{"formula": "In4GaP5", "sg": "R3m, #160", "xc": "PET-OMat-S (machine-learned potential)", "bulk modulus [GPa]": 60}
{"formula": "MoSeTe", "sg": "P63mc, #186", "xc": "PBE+D3(BJ)", "bulk modulus [GPa]": 54}
{"formula": "Se3S", "sg": "Im-3m, #229", "xc": "MACE-MPA-0 (machine-learned potential)", "bulk modulus [GPa]": 70}
{"formula": "scandium orthoaluminate (ScAlO3)", "sg": "R3c, #161", "xc": "PBEsol", "bulk modulus [GPa]": 191, "measured": "ScAlO3 (orthorhombic perovskite, Pnma): bulk modulus = 218 GPa (298 K)"}
{"formula": "IrCoSi2", "sg": "P21, #4", "xc": "MACE-MPA-0 (machine-learned potential)", "bulk modulus [GPa]": 268}
{"formula": "Hf2ZrSSe5", "sg": "Cm, #8", "xc": "PET-OMAD-S+D3(BJ) (machine-learned potential)", "bulk modulus [GPa]": 43}
{"formula": "TiNbO4", "sg": "Imm2, #44", "xc": "MACE-MPA-0 (machine-learned potential)", "bulk modulus [GPa]": 84}
{"formula": "WMoN2", "sg": "P3m1, #156", "xc": "PET-MAD-S 1.6 (machine-learned potential)", "bulk modulus [GPa]": 240}
{"formula": "SnSi7", "sg": "P-43m, #215", "xc": "GFN1-xTB (tight binding)", "bulk modulus [GPa]": 85}
{"formula": "Mg2CdZn2S5", "sg": "R3m, #160", "xc": "PBEsol", "bulk modulus [GPa]": 65}
{"formula": "NbWMo2Ge4Si4", "sg": "P1, #1", "xc": "SevenNet-l3i5 (machine-learned potential)", "bulk modulus [GPa]": 196}
{"formula": "CoAgCu3", "sg": "Imm2, #44", "xc": "SevenNet-l3i5 (machine-learned potential)", "bulk modulus [GPa]": 128}